DFT (PBEsol) gives V4ScC5 (R-3m, rhombohedral) a minimum plasma frequency over all directions of 3.37 eV, a max. eigenvalue of the ω_p tensor of 4.03 eV, an rms electron velocity at the Fermi level of 3.46 10⁵ m/s, a resistivity–MFP product of 12.4 10⁻¹⁶ Ω m², a product of bulk resistivity and mean free path along the most favourable axis of 11.3 10⁻¹⁶ Ω m² and a ρλ figure of merit along the least favorable axis of 15.2 10⁻¹⁶ Ω m².